Simulation summary

time-dependent LDA gives Sr2Pd2Ag (Immm) an energy of the dominant peak in the electron energy-loss spectrum from time-dependent DFT of 30.6 eV.